Simulation summary

crystal & space group & method & remark & result \\
\hline
WRe$_{2}$S$_{5}$Te & P3m1 & rVV10 & - & formation energy from the elements -0.4 eV per atom \\
RuCuP & F$\bar{4}$3m & BLYP & - & average volume per atom 15 A^3/atom \\
Mg$_{2}$ZnPb$_{3}$Se$_{3}$Te$_{3}$ & P31m & hybrid DFT (HSE06) & - & average volume per atom 31 A^3/atom \\
InGa$_{2}$AlSb$_{4}$ & R3m & DFT (r2SCAN) & doubtful: the gap is so narrow that the bands may be crossed or inverted & calculated band-gap energy 0.1 eV \\
Hg4S3Se & R3m & DFT-PBEsol & without LO-TO splitting & top zone-centre optical mode 276 cm⁻¹ \\
RhInO$_{4}$ & P2$_{1}$/c & AM05 & - & density of electronic states g(E) within roughly 0.4 eV on either side of the Fermi level 0.656 states/eV per atom \\
W2TaVC4 & R-3m & DFT (LDA) & - & density of electronic states g(E) within roughly 0.2 eV on either side of the Fermi level 0.487 states/eV per atom \\
GaBrI2 & Cm & PET-OMAD-S+D3(BJ) (machine-learned potential) & - & wavenumber of the lowest-lying optical phonon at the Brillouin zone centre (negative if imaginary) 34.34 cm⁻¹ \\